Simulation summary

We ran PET-OMat-S (machine-learned potential) on a neutral Cu vacancy in Cu2O [P42/nnm] (under +0.8% of biaxial strain in the (001) plane, 24-atom cell, Cu-rich) and found that its ΔE_f is 0.35 eV. We ran PBE on a substitutional gallium atom in BC8 Si (sublattice concentration 1/32) and found that its substitutional energy is 0.39 eV. When Mg substituting for Ga in GaBP2 [R3m] (1 in 7) is calculated with LDA, the substitutional energy is 0.78 eV. When Mg₃SeTe₂ [P6₃mc] is calculated with HSE06@PBE, the calculated band-gap energy is 2.64 eV. When N substituting for O (next to 4 Zn) in MgCdZn2O4 [P3m1] (1 in 16) is calculated with PBE, the lattice parameter a is 3.353 Å, the unit cell dimension c is 11.02 Å, the mean dopant–neighbour distance over the 4 closest atoms is 1.988 Å and the relative change in volume per atom is -0.110 %. When MoO2 (P21/c) is measured, the work function is 5.9 eV (photoemission spectroscopy). When the rutile-type MoO₂ (001) surface (5.4 Å thin film) is calculated with r2SCAN+rVV10, the electron work function is 4.41 eV. When a neutral H interstitial in rutile SnO2 [P42/mnm] (24-atom cell, O-rich) is calculated with PBE (remark: doubtful: it includes the strain energy of another functional's geometry), the ΔE_f is 0.78 eV. When a neutral silicon vacancy in HP3-SiS₂ (Si-rich limit, 24-atom supercell) is calculated with revTPSS (remark: doubtful: it includes the strain energy of another functional's geometry), the ΔE_f is 4.72 eV. When the TiMoC (112̄0) surface [P3m1] (4.5 Å thin film) is calculated with r2SCAN+rVV10, the electron work function is 3.59 eV. We ran LDA on TeSe [P4/mmm] and found that its density of states N(E) averaged over approximately E_F ± 0.4 eV is 0.586 states/eV per atom. When a substitutional boron impurity at the carbon site in CO₂ [P3₁21] (sublattice concentration 1/18) is calculated with PBEsol, the total magnetization of the cell is 0.916 Bohr magnetons and the largest local magnetic moment (spin contribution) is 0.067 Bohr magnetons. We ran PBE on a film, in (100) orientation, of Al₃P₂As (around 8 Å thick, {110} surface in the parent cubic setting, substitutional Sb on the outermost As sites) and found that its E_vac − E_VBM is 5.41 eV. When C substituting for N (next to 3 Hf and 3 Zr) in HfZr3N4 [P-6m2] (1 in 16) is calculated with r2SCAN, the lattice parameter a is 3.179 Å, the unit cell dimension c is 10.96 Å, the mean dopant–neighbour distance over the 6 closest atoms is 2.277 Å and the relative change in volume per atom is 0.498 %. We ran LDA on C substituting for N (1-fold site) in a sheet of BiMoN3 (16.7% C) (remark: doubtful) and found that its electron work function is 7.82 eV. We ran PBE on the NiAs-type MoN (101̄0) surface (5.0 Å thin film) and found that its density of states N(E) averaged over approximately E_F ± 0.2 eV is 0.565 states/eV per atom. When a neutral silicon vacancy in low cristobalite (SiO₂) (Si-rich limit, 24-atom supercell) is calculated with RPBE (remark: doubtful: it includes the strain energy of another functional's geometry), the ΔE_f is 15.25 eV. When LiInNb2N4 [F222] is calculated with PBE, the calculated band-gap energy is 0.00 eV. When NbN (P63/mmc) is measured, a = 2.968, c = 5.535 Å (δ (NbN II), hexagonal, X-ray powder diffraction). When NbN (B1 (NaCl), Fm-3m) is measured, the density is 8.43 g/cm³. When delta′-NbN [P6₃/mmc] is calculated with PBE, the lattice parameter a is 2.982 Å, the unit cell dimension c is 5.563 Å, the D_calc is 8.286 g/cm3, the mean NN distance is 2.213 Å and the shortest interatomic distance is 2.213 Å. We ran PBE+D3(BJ) on a substitutional fluorine impurity at the chlorine site (site 1 of 2) in Rb₄HCl₃ [P4/mmm] (sublattice concentration 1/12) (remark: doubtful: it includes the strain energy of another functional's geometry) and found that its substitutional energy is -1.14 eV. When the PtPdGeSi (100) surface [Pmn2₁] (8.9 Å thin film) is calculated with PBEsol, the calculated band-gap energy is 0.00 eV. We ran PBE+SOC on a film, in (110) orientation, of TiH₂ (thickness of about 8 Å, with substitution of the outermost Ti by Lu) and found that its electron work function is 2.75 eV. We ran PBEsol on the ThPd (001) surface [Pnma] (14.5 Å thin film) and found that its specific surface energy is 1.56 J m⁻². When Re2MoO9 [Cmmm] is calculated with vdW-DF-cx, the density of states N(E) averaged over approximately E_F ± 0.4 eV is 0.310 states/eV per atom. When AlGa₃Sb₂As₂ [Fmm2] is calculated with PBE (remark: doubtful), the Debye temperature derived from elastic moduli is 257.6 K. We ran rev-vdW-DF2 on a sheet of ZrOS [P3m1] (1 layer) (remark: doubtful) and found that its electron affinity χ is 3.20 eV. When the CaAl₂Si₂ (112̄0) surface [P3̄m1] (8.3 Å thin film) is calculated with PBE, the mean NN distance is 2.583 Å, the film thickness (nucleus to nucleus) is 6.572 Å and the shortest interatomic distance is 2.455 Å. We ran r2SCAN on a 2D slab of Sb₂Te₃ [R3̄m] (1 ML) and found that its calculated minimum vertical band gap is 1.043 eV. When a sheet of 4H-PbI2 [P63mc] (1 layer) is calculated with r2SCAN+rVV10, the electron affinity χ is 3.67 eV. We ran WC on the (110) surface of ZrAlC2 [P4/mmm] (11.4 Å film) and found that its calculated band-gap energy is 0.00 eV. When ordered In₀.₅Ga₀.₅Te [R3̄m] is calculated with SCAN, the calculated band-gap energy is 0.00 eV. We ran PBE on neutral interstitial hydrogen in Z phase (NbCrN) (calculated in a cell of 24 atoms) and found that its maximum change in position of a host atom is 0.077 Å. We ran PBE on the monoclinic ZrO₂ (010) surface [P2₁/c] (7.9 Å thin film) and found that its E_vac − E_VBM is 3.69 eV.